DFT results

## [Hf(C$_{2}$H$_{4}$NO$_{2}$)(C$_{2}$H$_{5}$NO$_{2}$)(OH)(H$_{2}$O)$_{3}$]2+ in water, pentagonal bipyramidal, singlet, ligand bound by 1 amine N and 2 carboxyl O, protonated at amine N; ligand, in any protonation state: glycinate
B3LYP-D4/C-PCM with no outer waters results
shortest distance from Hf to a coordinated carboxyl O atom: 2.129 Å
greatest interatomic distance between hafnium and a carboxyl oxygen bonded to it: 2.169 Å
Hf–N(amine) bond length: 2.344 Å
hafnium–hydroxide bond length: 1.930 Å
shortest hafnium–water bond length: 2.253 Å
longest Hf–OH2 bond length: 2.295 Å